With DFT (r2SCAN), we obtain for CoZr3 [Cmcm, #63] a theoretical density of 6.93 g/cm³, an energy relative to competing phases of 24 meV atom⁻¹, a cohesive energy Ec of 5.58 eV/atom and a total DOS at the Fermi energy of 0.98 per eV per atom. When CoZr3 (Cmcm) is measured, the density is 7.07 g/cm³ (PuBr3 (BRe3) type).

Calculations on CoGa4V5 [P4/m, #83] with DFT (r2SCAN) yield a theoretical density of 7.25 g/cm³, an energy relative to competing phases of 79 meV atom⁻¹, a cohesive energy Ec of 4.17 eV/atom and a total DOS at the Fermi energy of 0.61 per eV per atom.